Calculated properties

When off-center O_Pt in diplatinum silicide (Pt2Si) in I4/mmm is calculated with DFT (r2SCAN) (remark: not checked against measurements), the formation energy relative to that of O's most stable site (extreme Pt-rich limit, where a native defect costs no energy) is 0.00 eV, the formation energy relative to that of O's most stable site (extreme Si-rich limit, where a native defect costs no energy) is 0.00 eV and the formation energy relative to that of O's most stable site (chemical potentials midway between their two extremes) is 0.00 eV.
We ran scalar-relativistic r²SCAN on an isolated pair of neutral V and Pd atoms (lowest electronic state found, relative to the separate atoms) (remark: not checked against measurements) and found that its interaction energy (0.25 Å apart) is 10803.9 eV, its interaction energy (0.3 Å apart) is 7050.5 eV, its interaction energy (0.35 Å apart) is 4727.7 eV, its interaction energy (0.4 Å apart) is 3302.3 eV, its interaction energy (0.45 Å apart) is 2373.4 eV and its interaction energy (0.5 Å apart) is 1749.8 eV.
When an isolated neutral He–Xe atom pair (spin-polarized (unrestricted), lowest state found) is calculated with scalar-relativistic ωB97M-V (remark: unlike r2SCAN's), the net number of unpaired spins (0.125 Å apart) is 0.00.
When HBr adsorbed on hydroxylated anatase TiO2(001) with 4.7 × 10¹⁴ terminal OH per cm² (molecular adsorption, coverage 0.78 nm⁻²) is calculated with rev-vdW-DF2//r²SCAN+rVV10 (remark: not checked against measurements; the real surface's reconstruction is left out; at best metastable, as a reacted form is lower in r2SCAN+rVV10), the adsorption energy (negative if bound) is -0.40 eV.
We ran scalar-relativistic ωB97M-V on an isolated neutral Cr–Cs atom pair (ΔE = E_pair − ΣE_atom, lowest electronic state identified) (remark: not checked against measurements) and found that its interaction energy (0.7 Å apart) is 651.7 eV, its interaction energy (0.8 Å apart) is 410.0 eV, its interaction energy (0.9 Å apart) is 266.0 eV, its interaction energy (1 Å apart) is 171.9 eV, its interaction energy (1.1 Å apart) is 112.4 eV and its interaction energy (1.2 Å apart) is 75.93 eV.
When P_i diffusion in Ir-Al compound IrAl in Pm-3m (p(PH3) = p(H2) = 1 bar, assuming a dilute solution and no compound formation) is calculated with PBEsol + harmonic transition-state theory on rescaled r²SCAN geometries and vibrations (remark: not checked against measurements; the real crystal is probably full of vacancies, unlike this ideal one; the small cell strains the interstitial, raising its energy; the small cell strains the saddle, raising its energy), the log10 of the permeability in atoms/(m s) (100 °C) is -70.2, the log10 of the permeability in atoms/(m s) (400 °C) is -28.6 and the log10 of the permeability in atoms/(m s) (800 °C) is -9.2.
When gaseous AlH(NHMe) (name: hydrido(methylamido)aluminium) is calculated with ωB97M-V//ωB97X-D3(BJ), the Al 3p share of the orbital emptied by vertical ionization is 46 %, the Al 3s share of the orbital emptied by vertical ionization is 31 %, the H 1s share of the orbital emptied by vertical ionization is 11 %, the share of the orbital emptied by vertical ionization that lies outside the free atoms' occupied shells is 6 % and the root-mean-square radius of the orbital emptied by vertical ionization is 1.7 Å.
We ran LC-ωPBE on an unsaturated bond on a Ga atom bonded to three N atoms, close to the interface of SiO2 on the polar faces of Al0.25Ga0.75N (0.6 Å into the Al0.25Ga0.75N from interface 1, the metal face, (0001), of Al0.25Ga0.75N against SiO2, total charge 0, reaction: Ga• + H2O → Ga-OH + H) (remark: one path at one site in one model; the released atom ends up bonded, not free; an end point may not be fully relaxed; may include a change elsewhere in the stack; the end is hardly a minimum; the products have a lower arrangement; not checked against measurements) and found that its energy of the final state relative to the neutral dangling bond alone and H2O in the gas is 0.46 eV.
We ran ωB97M-V//r²SCAN+rVV10 on the reaction O-H* + Hf(MeCp)2Me(OMe) → O-Hf(MeCp)2(OMe)* + CH4 (Hf(MeCp)2Me(OMe) = methoxo(methyl)bis(methylcyclopentadienyl)hafnium) at a full inhibitor layer of (dimethylamino)trimethylsilane (bound by SiMe3(NMe2) + H* → SiC3H9* + C2H7N; 2.5 per nm²), less one molecule per cell, on OH-terminated amorphous HfO2 (6.7 OH nm⁻²) (A = 1.19 nm² per cell) (remark: not checked against measurements; a spectator ligand has slipped on or left its metal; one patch of a glass that a learned potential made; the separated products may be too high) and found that its reaction energy (from the separated reactants to the separated products) is -1.13 eV.
We ran rev-vdW-DF2 on CHCHCHCHC* + O* -> CCHCHCHC* + OH* on Rh (111) and found that its C-H distance in the transition state (breaking bond) is 1.40 Å, its H-O distance in the transition state (forming bond) is 1.30 Å, its magnitude of the transition state's imaginary frequency (rigid slab) is 1669 cm-1, its net Bader charge on the adsorbate in the transition state is -1.14 e and its zero-point correction to the forward barrier is -0.16 eV.
When the O atom (of those within 4 Å) whose 1s level changes most at an O vacancy holding one H (charge +1) in amorphous In-Ga-Zn oxide (In:Ga:Zn = 1:3:6) is calculated with HSE06 ΔSCF on r²SCAN geometries (remark: not checked against measurements; a learned potential made the glass; some sites include a lasting rearrangement of the glass), the scatter (1σ) of the core-level O 1s binding-energy shift (over 12 sites) is 0.44 eV.
When an O atom (bonded to 1 In and 3 Zn at 1.96 to 2.14 Å) in underdense amorphous InGaZnO4 of density 5.24 g/cm³ (melt-quench model no. 4, without defects) is calculated with r²SCAN with semicore states (remark: such values missed their lab check; a learned potential made the glass), the quadrupole coupling C_Q of ¹⁷O is 2.25 MHz.
We ran RPBE//rev-vdW-DF2 on loss of one H atom from adsorbed CH2NH to the surface, forming CH2N* and H*, on Si-terminated CoSi2(111) and found that its activation barrier from the adsorbed reactant is 1.43 eV and its energy of the transition state relative to the gas-phase reactant is 0.55 eV.
When a Zn atom (bonded to 4 O; 3.76 Å from the defect) at interstitial H (charge +1; as a hydroxyl; nearest metals Zn at 2.5 Å, In at 2.5 Å, Zn at 2.7 Å, In at 2.8 Å and Ga at 3.5 Å) in amorphous In-Ga-Zn oxide (In:Ga:Zn = 3:1:2) is calculated with DFT (r2SCAN) (remark: not checked against measurements; a learned potential made the glass; includes a lasting rearrangement of the glass; without the cell's charged background, about 0.2 eV higher per unit of positive charge; with the core hole its sign may differ), the initial-state Zn 1s binding-energy shift (relative to its element's mean in the defect-free film) is 0.05 eV and the initial-state Zn 1s binding-energy shift (relative to the same atom without the defect) is 0.12 eV.
When gaseous ZrCp(NH2)3 (name: triamido(cyclopentadienyl)zirconium) is calculated with ωB97M-V without VV10//ωB97X-D3(BJ) (remark: not checked against measurements), the mean static electronic polarizability is 18.1 Å³.
When an isolated pair of neutral Co and Cs atoms (lowest electronic state found, relative to the separate atoms) is calculated with scalar-relativistic r²SCAN (remark: not checked against measurements), the interaction energy (0.7 Å apart) is 686.7 eV, the interaction energy (0.8 Å apart) is 415.1 eV and the interaction energy (0.9 Å apart) is 249.5 eV.
When SiHBr2* → SiHBr* + Br* on the Si-terminated tetragonal WSi2(112) surface is calculated with harmonic transition-state theory on RPBE//rev-vdW-DF2 (remark: the surface itself rearranges; no saddle, as the path falls straight to the products), the log10 of the backward rate constant in s⁻¹ (300 °C, per site at unit coverages) is 7.6.
When the Mg-Au-Ga compound MgAu2Ga in P6_3/mmc (r²SCAN geometry) is calculated with DFT (r2SCAN), the ballistic conductance per area (across the (0001) plane) is 0.357 ×10¹⁵ S/m², the ballistic conductance per area (across the (10-10) plane) is 0.611 ×10¹⁵ S/m², the ballistic conductance per area (across the (11-20) plane) is 0.583 ×10¹⁵ S/m² and the ballistic conductance per area (across the (10-11) plane) is 0.584 ×10¹⁵ S/m².
We ran r²SCAN ΔSCF on HSE06 geometries on a Si atom (bonded to 4 Si at 2.33 to 2.36 Å; 2.6 Å from the defect's centre; 6.5 Å into the Si from the interface) at interstitial H (charge -1; 9.1 Å into the Si from the interface) in a stack of model 2 of the SiO2/Si(001) interface (remark: atoms' shifts narrowly missed their lab check; one small model of the interface; the frozen core made Si's shifts 12% too large in test molecules) and found that its core-level Si 2p binding-energy shift (relative to the mean line inside the Si without the defect) is -0.54 eV.
We ran DFT (r2SCAN) on an In atom (neighbours O at 2.06, 2.06, 2.08, 2.17 and 2.29 Å; nearest metal Zn at 3.28 Å; 4.36 Å from the defect) at an O vacancy (charge +1; the missing O was bonded to 2 In and 2 Zn; nearest metals Zn at 2.0 Å, In at 2.0 Å, In at 2.4 Å, Zn at 2.8 Å and In at 3.4 Å) in In-Ga-Zn oxide (amorphous, 2:1:3 metal atomic ratio) (remark: a learned potential made the glass; it may ionize in a larger cell; this form is never the stable one in HSE06) and found that its net s spin on the atom (in its PAW sphere) is 0.003 electrons, its net p spin on the atom (in its PAW sphere) is 0.000 electrons and its net d spin on the atom (in its PAW sphere) is 0.000 electrons.
We ran r²SCAN+rVV10 on acetic acid adsorbed on Ge(100)-(2×1), with one Cl on each dimer atom (molecular adsorption, coverage 0.78 nm⁻²) and found that its shortest nonbonded distance from adsorbate O to surface Ge is 3.01 Å, its largest change in C-O bond length on adsorption is -0.025 Å, its largest change in C-C bond length on adsorption is -0.004 Å and its largest change in O-H bond length on adsorption is 0.003 Å.
We ran binary-encounter-Bethe (BEB) theory on Hartree-Fock orbitals with an ωB97M-V threshold on gaseous Hf(MeCp)2(OMe) (name: methoxobis(methylcyclopentadienyl)hafnium) (remark: not checked against measurements; Hartree-Fock's electronic state may differ from DFT's) and found that its total electron-impact ionization cross section at 50 eV is 34.1 Å², its total electron-impact ionization cross section at 70 eV is 36.0 Å², its total electron-impact ionization cross section at 100 eV is 35.0 Å², its total electron-impact ionization cross section at 200 eV is 27.7 Å², its total electron-impact ionization cross section at 500 eV is 16.2 Å² and its total electron-impact ionization cross section at 1000 eV is 9.85 Å².
We ran a mean-field microkinetic model on r²SCAN+rVV10//rev-vdW-DF2 (worse than guessing on published processes) on thermally activated (plasma-free) ALD of CoSi on CoSi(100) exposing both Co and Si, exposures in the order Co(CH2CHCH2)(CO)3, Si2Cl6, H2 (doses: 10 Pa for 2 s then 100 Pa for 10 s then 100 Pa for 10 s, with 5 s purges) (remark: this model missed its lab check; growth from the precursor alone may be false; the model has no sink for the precursor's carbon, so any that stays limits growth; the slab's lower magnetic state isn't used; a dose's limit may be the assumed depth at some temperatures) and found that its lowest temperature of the ALD window (scanned from 50 to 400 °C) is 375 °C.
When gaseous InMe(nPr) (name: methyl(propyl)indium) is calculated with ωB97M-V//ωB97X-D3(BJ), the In 5p share of the orbital emptied by vertical ionization is 41 %, the In 5s share of the orbital emptied by vertical ionization is 24 %, the C 2p share of the orbital emptied by vertical ionization is 21 %, the share of the orbital emptied by vertical ionization that lies outside the free atoms' occupied shells is 7 % and the root-mean-square radius of the orbital emptied by vertical ionization is 2.0 Å.
We ran rev-vdW-DF2 on a single Br_Si defect 5.6 Å beneath the Si-terminated ZrSi2(021) surface (axes c < a < b) and found that its height of Br above the clean surface's top atoms is -5.51 Å, its displacement of Br from the lattice site is 0.17 Å, its distance from Br to the nearest Zr is 2.69 Å, its distance from Br to the nearest Si is 2.81 Å, its Bader charge of Br is -0.78 e and its largest displacement of a host atom is 0.71 Å.
We ran PBE0-D3(BJ)/SMD//B3LYP-D4 with no outer waters on the aqueous conversion of [Ce(SO4)(H2O)7]⁺ (dodecahedral, doublet, ligand bound by 1 sulfuryl O) to [Ce(SO4)(H2O)8]⁺ (tricapped trigonal prismatic, doublet, ligand bound by 1 sulfuryl O) (balanced by liquid water; ligand, in any protonation state: sulfate) (remark: not checked against measurements) and found that its standard Gibbs energy change at 25 °C is 9.4 kJ/mol.
We ran transition-state theory on ωB97M-V//r²SCAN+rVV10 on the reaction Si(OH)(OtBu)3 → C12H27O4Si* + H* (by O-H scission, opening one of the surface's Si-O bonds; Si(OH)(OtBu)3 = tris(tert-butoxy)(hydroxy)silane) on SiOCH model surface of methylated a-SiO2 (2.8 Si-CH3/nm², 1.4 OH/nm²) (1.45 nm² surface unit cell, gas-phase pressure of 10 Pa) (remark: r2SCAN+rVV10 missed its lab check on sticking probabilities; a lower path may exist; one patch of a glass that a learned potential made; the slab may have a lower form; with estimated vibrations) and found that its log10 of the net rate per site in s⁻¹, ignoring competing reactions (150 °C) is -8.8, its log10 of the net rate per site in s⁻¹, ignoring competing reactions (250 °C) is -8.0, its log10 of the net rate per site in s⁻¹, ignoring competing reactions (350 °C) is -7.3 and its log10 of the net rate per site in s⁻¹, ignoring competing reactions (450 °C) is -6.9.
When the gas-phase dissociative electron attachment e⁻ + MoCl3Br → MoCl3⁻ + Br is calculated with r²SCAN-D4//ωB97X-D3(BJ) (remark: not checked against measurements), the thermochemical threshold energy at 0 K is 0.77 eV.
When aqueous-phase scission of the germanium–silicon bond in GeHF2-SiH3 (a molecular model for SiGe) by the F⁻ ion (3 added explicit waters, c(etchant) = 1 mol/L, along the associative path) is calculated with ωB97M-V/SMD//B3LYP-D4 (remark: this method missed its lab check), the electronic energy of the reactant complex relative to the separated reactants is -33.7 kJ/mol, the electronic energy of the first intermediate relative to the separated reactants (adduct) is -67.7 kJ/mol, the electronic energy of the second transition state relative to the separated reactants (Ge-O forms) is -12.7 kJ/mol, the electronic energy of the second intermediate relative to the separated reactants (adduct) is -20.1 kJ/mol, the electronic energy of the third transition state relative to the separated reactants (Ge-Si breaks) is 81.5 kJ/mol and the electronic energy of the third intermediate relative to the separated reactants (with the bond broken and a new group on the center) is 68.7 kJ/mol.
When trimethylindium (TMIn) adsorbed on a bare Ir(111) slab (coverage 0.98 per nm², reacted: split into InCH3 (on Ir) and 2 × CH3 (on Ir), 2 In-C bonds opened) is calculated with r²SCAN+rVV10, the shortest bond from adsorbate In to surface Ir is 2.67 Å and the shortest bond from adsorbate C to surface Ir is 2.11 Å.
When CH3CH2SH on clean Mo(110) (molecular adsorption, coverage 0.89 nm⁻²) is calculated with vdW-DF2 (remark: at best metastable, as a reacted form is lower in r2SCAN+rVV10), the shortest bond from adsorbate S to surface Mo is 2.54 Å.
We ran rev-vdW-DF2//r²SCAN+rVV10 on the reaction SiCl3CH3(g) → SiCl2CH3* + Cl* (dissociative adsorption) at two neighbouring atoms of a step's edge (bare C and bare C) on 4H-SiC(0001) with single-bilayer steps and hydrogen passivation everywhere but the reaction site (A = 2.62 nm² per surface cell) (remark: r2SCAN+rVV10 missed its lab check on barriers; a spin crossing wasn't calculated; the saddle may be that of another motion) and found that its transition-state energy (relative to the separated reactants) is 0.69 eV and its reverse barrier is 1.96 eV.